Calculated properties

We ran binary-encounter-Bethe (BEB) theory on G0W0 levels//ωB97X-D3(BJ) on gaseous GeF4(NCMe) (name: (acetonitrile)tetrafluorogermanium) (remark: not checked against measurements) and found that its electron-impact ionization rate coefficient (Maxwellian electrons, kT = 2 eV) is 4.5e-17 m³/s, its electron-impact ionization rate coefficient (Maxwellian electrons, kT = 3 eV) is 7.3e-16 m³/s, its electron-impact ionization rate coefficient (Maxwellian electrons, kT = 5 eV) is 8e-15 m³/s and its electron-impact ionization rate coefficient (Maxwellian electrons, kT = 10 eV) is 6.1e-14 m³/s.

We ran binary-encounter-Bethe (BEB) theory on G0W0 levels//ωB97X-D3(BJ) on gaseous BF3(thf) (name: trifluoro(tetrahydrofuran)boron) (remark: not checked against measurements) and found that its electron-impact ionization rate coefficient (Maxwellian electrons, kT = 2 eV) is 8.7e-17 m³/s, its electron-impact ionization rate coefficient (Maxwellian electrons, kT = 3 eV) is 1.2e-15 m³/s, its electron-impact ionization rate coefficient (Maxwellian electrons, kT = 5 eV) is 1.2e-14 m³/s and its electron-impact ionization rate coefficient (Maxwellian electrons, kT = 10 eV) is 8.1e-14 m³/s.